Simulation summary

HISS run on Mo3Cd in No. 223 finished: density of electronic states g(E) within roughly 0.2 eV on either side of the Fermi level = 0.441 states/eV per atom